DFT results

With r2SCAN+DMFT at 600 K with J = 1 eV and a fixed double counting, we obtain for orthorhombic Fe2GaY6 [#71] (j: 1.0, double counting: fixed, bands: r2scan, kelvin: 600) a percentage of magnetic-ion-derived states at the poorer edge of the DMFT gap Eg, reported as 0 if Eg is zero or set by a wide band of 0.00 %. Calculations on MnFeF6 [P21/c] with r2SCAN+U (remark: the magnetic order is undecided) yield a magnetization M of 0.50 Bohr magnetons per atom. With r²SCAN, we obtain for Pd3S [Cmcm] a computed VBM–CBM gap of 0.00 eV. With r²SCAN, we obtain for YMgAuO3 [P21/c] a crystal density of 6.92 g/cm3, a decomposition energy (negative if stable) of 153 meV/atom and a cohesive energy of 5.47 eV atom⁻¹. With r²SCAN, we obtain for tetragonal MoNi2Si2 [#139] a ΔEf of -0.26 eV atom⁻¹. With r2SCAN+U, we obtain for tetragonal K2MnO7V2 [#113] a crystal density of 2.82 g/cm3 and a decomposition energy (negative if stable) of -13 meV/atom. Calculations on monoclinic GaGeN5Si2 [#8] with r²SCAN yield a ΔEf of -0.71 eV atom⁻¹. With r2SCAN+U, we obtain for tetragonal Fe7Mo3O18 [#132] a ΔEf of -1.71 eV atom⁻¹. With r2SCAN+rVV10, we obtain for tetragonal CoInIrS4 [#91] a cell volume per atom of 18.8 Å³/atom. With r2SCAN+U, we obtain for Ni2Ga2O5 [C2/m] a magnetization M of 0.00 Bohr magnetons per atom. Calculations on orthorhombic MgS4Tb2 [#29] with r²SCAN yield a cell volume per atom of 21.9 Å³/atom. Calculations on monoclinic C2Hf5 [#8] with r²SCAN yield a ΔEf of -0.65 eV atom⁻¹. Calculations on cubic MnNiSc4 [#216] with r²SCAN yield a cell volume per atom of 20.3 Å³/atom. Calculations on orthorhombic AlGaPt [#64] with r²SCAN yield a crystal density of 9.64 g/cm3, a decomposition energy (negative if stable) of 43 meV/atom, a cohesive energy of 4.80 eV atom⁻¹ and a N(EF) of 0.33 per eV per atom. With GGA-PBEsol, we obtain for orthorhombic Fe2N an incompressibility of 260 GPa. Experiment gives it a bulk modulus of 162 GPa (ζ). With r2SCAN+rVV10, we obtain for orthorhombic HfPbSe3 [#62] a computed minimum direct energy gap of 1.17 eV.